compound  functional  remark  energy of reaction with all species adsorbed separately [eV]
the reaction Al(CH3)2Cl* → Al(CH3)2* + Cl* on Mo(111)  optB88-vdW//rev-vdW-DF2  this method puts whole depositions too far uphill  -0.06